| Crystal | Symmetry | Case | experimental value | Method | Result |
|---|---|---|---|---|---|
| Fe$_3$C | R$\bar{3}$c | - | Fe3C (Pnma): density 7694 kg/m³ (298 K) | DFT (r2SCAN) | density 7.299 g/cm³; mean distance to the nearest neighbour 1.933 Å; lattice constant a 4.648 Å; lattice constant c 13.10 Å; mean distance from the Fe site to its 2 nearest neighbours 1.933 Å |
| NbMoCr$_2$N$_2$ | P4mm | -1.5% (001) biaxial strain | - | DFT (r2SCAN) | volume 10.6 Å³/atom |
| Ti$_2$W$_3$O$_{12}$ | Pbcn | using the In$_2$W$_3$O$_{12}$ cell parameters | - | DFT (r2SCAN) | largest spin moment on one atom 0.709 μB |
| Nb$_6$MoPd | Cmmm | - | - | MACE-MPA-0 (machine-learned potential) | bulk modulus 195 GPa |
| Ti4Ni4GeSi3 | Pm | +0.5% uniaxial strain along [100] | - | DFT-PBEsol | density of states within about 0.4 eV of the Fermi level 0.535 states/eV per atom; energy relative to the unstrained cell 0.206 meV/atom; uniaxial stress, positive in tension 1.124 GPa |
| Hf$_3$Pt | Pm$\bar{3}$n | - | - | DFT (r2SCAN) | density 15.68 g/cm³; mean distance to the nearest neighbour 2.764 Å; lattice constant a 5.369 Å; mean distance from the Pt site to its 12 nearest neighbours 3.001 Å |
| Ba$_2$SnBi$_2$ | Ibam | - | - | DFT (r2SCAN) | volume 42.5 Å³/atom |
| TaMoW2 | Fm-3m | - | - | DFT (r2SCAN) | density of states within about 0.2 eV of the Fermi level 0.389 states/eV per atom; shear modulus (Hill average) 119.2 GPa; Young's modulus (Hill average) 312.9 GPa; elastic constant C11 472.3 GPa; elastic constant C12 182.4 GPa; elastic constant C44 104.5 GPa |
| TiTaCo4Ag2 | P-4m2 | - | - | DFT (LDA) | net moment 0.05 μB/atom |
| Ag$_4$Bi | C2/m | using the Ag$_4$Sn cell parameters | - | DFT-PBEsol | elastic Debye temperature 200.2 K |
| MgCu4Sn-type MgYNi$_4$ | - | [110] axis strained by +2%, remaining dimensions unchanged | - | DFT-PBEsol | density of states within about 0.2 eV of the Fermi level 0.873 states/eV per atom; energy relative to the unstrained cell 3.455 meV/atom; uniaxial stress, positive in tension 4.188 GPa |
| MoPSb | Cmc2$_1$ | -2.4% equibiaxial strain in (100), other strain components zero | - | MACE-MPA-0 (machine-learned potential) | energy relative to the unstrained cell 21.99 meV/atom; mean in-plane stress, positive in tension -9.305 GPa |